Simulation summary

| formula | space group | case | theory | remark | result |
|---|---|---|---|---|---|
| gas-phase dissociative ionization e⁻ + GeF4(SMe2) → GeF4 + Me2S⁺ + 2 e⁻ | - | - | PBE0-D3(BJ)//ωB97X-D3(BJ) | not checked against measurements | thermodynamic threshold energy at 0 K 8.96 eV |
| gas-phase dissociative ionization e⁻ + Bi(OMe) → Bi + OCH3⁺ (rearranged) + 2 e⁻ | - | - | B2GP-PLYP-D3(BJ)//ωB97X-D3(BJ) | not checked against measurements | thermodynamic threshold energy at 0 K 9.41 eV |
| dissociation of adsorbed CHOH into adsorbed HCO and H on Ir(211) | - | - | harmonic transition-state theory on r2SCAN+rVV10//rev-vdW-DF2 | the same calculation in rev-vdW-DF2 missed its lab check on barriers | log10 of the forward rate constant in s⁻¹ at 200 °C 7.3; log10 of the forward rate constant in s⁻¹ at 300 °C 8.3; log10 of the forward rate constant in s⁻¹ at 400 °C 9.1; log10 of the backward rate constant in site⁻¹ s⁻¹ at 300 °C and unit coverages 1.4 |
| bare W(110) surface | - | NH3 adsorbed on a full inhibitor layer of acetic acid (bound by AcOH → C2H3O2* + ½ H2; 7.4 per nm²), supercell area of 1.48 nm² | r2SCAN+rVV10 | this method missed its lab check on layers' densities and losses | E_ads of the molecule (negative = bound) -0.20 eV |
| bixbyite In2O3 | - | indium monovacancy (V_In), C2 site of the In sublattice, net charge -3, 1x10^20 defects per cm^3, ignoring scattering by free electrons and holes | PBEsol (partly with r2SCAN force constants) + T-matrix and Boltzmann transport | the same calculation in r2SCAN missed its lab check on dopants that give free carriers; the defect's scattering is probably a little low; the change in the bonds probably reaches beyond the atoms calculated; a lower structure may have been missed; this charge state may not be the stable one | relative decrease in lattice thermal conductivity κ_L at 300 K 25 %; 1/κ_defective − 1/κ_pristine at 300 K 26 m K/kW |
| polar o-ZrO2 with 6.25% of the cations replaced by Ce | - | no applied stress, one quasirandom Zr30Ce2O64 supercell, single-domain homogeneous reversal by way of the T phase (P4_2/nmc) | HSE06 on r2SCAN+rVV10 geometries | - | calculated bandgap energy (at the transition state) 4.14 eV |
| Cu2O(100) with bridging OH at an areal density of 5.6/nm², standing in for copper's native oxide | - | reaction Ru(tmm)(CO)3 → Ru(tmm)(CO)2* + CO (Ru(tmm)(CO)3 = tricarbonyl(trimethylenemethane)ruthenium) at a full inhibitor layer of bis(dimethylamino)dimethylsilane (bound by SiMe2(NMe2)2 + H* → SiC4H12N* + C2H7N; 1.4 per nm²), surface cell area 1.43 nm², p = 10 Pa | transition-state theory on r2SCAN+rVV10 | not checked against measurements; with estimated vibrations | activation energy for reaction out of the adsorbed state from the Arrhenius equation at 250 °C 1.61 eV; log10 of the pre-exponential factor for the reaction from the adsorbed state in s⁻¹ at 250 °C 12.3; lg(k/s⁻¹) for the reaction starting from the adsorbed state, 250 °C -3.1; log k_b (base 10, backward reaction, s⁻¹) at 250 °C 9.8; −k_B d ln k_des/d(1/T) of the gaseous product at 250 °C 0.29 eV; base-10 logarithm of the Arrhenius A factor for release of the gaseous product from the surface, in s⁻¹, at 250 °C 15.8 |
| HfSi | Pnma | (111)-oriented surface, outer planes as cut: Hf/Si/Si/Hf at depths of 0.0/0.7/1.0/1.7 Å, axes: 6.9 × 3.8 × 5.2 Å | RPBE//rev-vdW-DF2 | not checked against measurements | work function Φ 3.35 eV |